{"formula": "wurtzite aluminum nitride", "sg": "No. 186", "case": "Fe replacing Al, charge 0, spin 5/2, about C3v symmetry, nucleus: Al with 4 N at 1.88 to 1.90 Å, 3.09 Å from the atom with the most spin, mean of 3 alike", "xc": "PBEsol on HSE06 geometries", "²⁷Al CQ [MHz]": 1.75, "net unpaired spin inside the atomic Voronoi polyhedron [electrons]": 0.013}
{"formula": "corundum (aluminum oxide)", "case": "La replacing Al neighboring Ga replacing Al, charge +1, spin 1/2, about C1 symmetry, nucleus: Al with 6 O at 1.85 to 1.98 Å, 1.87 Å from the atom with the most spin", "xc": "HSE06", "²⁷Al CQ [MHz]": -2.10, "EFG asymmetry parameter η": 0.66, "net unpaired spin inside the atomic Voronoi polyhedron [electrons]": -0.006, "Ns↑ − Ns↓ in the atom's PAW sphere [electrons]": -0.002, "p contribution to the site's PAW-sphere spin magnetisation [electrons]": -0.003, "d-projected spin magnetization within the atom's PAW sphere [electrons]": -0.001}